## monoclinic O₄Rb₂Zn₃ (space group #15)
DFT-HSE06 results
calculated Eg^dir: 3.14 eV
bandgap calculated with spin–orbit coupling (SOC): 3.14 eV

## monoclinic ordered Mg₀.₇₅Zn₀.₂₅O (space group #8)
GW (G₀W₀@r2SCAN) results
calculated Eg^dir: 5.38 eV
quasiparticle renormalization factor Z at the VBM: 0.78
Z(CBM): 0.85
bandgap calculated with spin–orbit coupling (SOC): 5.37 eV
calculated SOC-corrected minimum direct gap: 5.37 eV

## RaCdOTe (space group P63mc)
r2SCAN+rVV10 results
calculated Eg^dir: 1.93 eV
bandgap calculated with spin–orbit coupling (SOC): 1.69 eV

## orthorhombic GeHgSe (space group #31)
GW (G₀W₀@r2SCAN) results
calculated Eg^dir: 1.51 eV
quasiparticle renormalization factor Z at the VBM: 0.76
Z(CBM): 0.79
bandgap calculated with spin–orbit coupling (SOC): 0.70 eV
calculated SOC-corrected minimum direct gap: 1.43 eV

## NiO2 (space group R-3m)
DFT-HSE06 results
calculated Eg^dir: 2.96 eV
bandgap calculated with spin–orbit coupling (SOC): 2.70 eV

## BaSn2O3 (space group Imma)
DFT-HSE06 results
calculated Eg^dir: 1.45 eV
bandgap calculated with spin–orbit coupling (SOC): 1.28 eV
calculated SOC-corrected minimum direct gap: 1.45 eV

## trigonal HfLi₂N₂ (space group #164)
DFT-r2SCAN results
calculated Eg^dir: 3.12 eV
bandgap calculated with spin–orbit coupling (SOC): 2.23 eV

## Li2CaNiH8 (space group P-3m1)
DFT-HSE06 results
calculated Eg^dir: 2.92 eV
bandgap calculated with spin–orbit coupling (SOC): 0.74 eV

## monoclinic Br₅NdSm (space group #11)
DFT-HSE06 results
remark: 4f levels left out
calculated Eg^dir: 1.08 eV

## monoclinic AcCrO₆Ru (space group #5)
r2SCAN+U results
calculated Eg^dir: 0.76 eV
bandgap calculated with spin–orbit coupling (SOC): 0.44 eV

## triclinic HgI₆K₂Mg (space group #1)
r2SCAN+rVV10 results
calculated Eg^dir: 2.58 eV
bandgap calculated with spin–orbit coupling (SOC): 2.36 eV

## orthorhombic Li₈Sb₂Se (space group #71)
DFT-HSE06 results
calculated Eg^dir: 1.28 eV
bandgap calculated with spin–orbit coupling (SOC): 1.15 eV
calculated SOC-corrected minimum direct gap: 1.24 eV